Calculated properties

According to AM05, thortveitite-type Sc2Si2O7 (110) (10.1-Å-thick slab) (remark: doubtful: it includes the strain energy of another functional's geometry) has a γ_surf of 0.93 J/m^2. At the PET-OMat-S (machine-learned potential) level, PbSn2SSe2 (10-10) [#164] (10.9-Å-thick slab) shows a γ_surf of 0.28 J/m^2. At the RPBE+D3 level, InAlPAs (11-20) [#160] (4.1-Å-thick slab) (remark: doubtful: it includes the strain energy of another functional's geometry) shows a γ_surf of 0.58 J/m^2. According to optB88-vdW, the (110) surface of W [Im-3m] (4.5 Å film) (remark: doubtful: it includes the strain energy of another functional's geometry) has a γ_surf of 3.19 J/m^2. Measurements on W (Im-3m) find a mean surface energy of 3 J/m². At the PET-OMat-S (machine-learned potential) level, orthorhombic NiGe (100) (5.4-Å-thick slab) shows a γ_surf of 1.52 J/m^2. According to GGA-PBEsol, In2CTe (11-20) [#160] (3.9-Å-thick slab) has a γ_surf of 0.48 J/m^2. According to PET-OMat-S (machine-learned potential), BiFeO3 (11-20) [#161] (10.9-Å-thick slab) (remark: not the ground state) has a γ_surf of 0.89 J/m^2. According to GGA-PBEsol, Rh (110) (6.7-Å-thick slab) has a γ_surf of 2.84 J/m^2.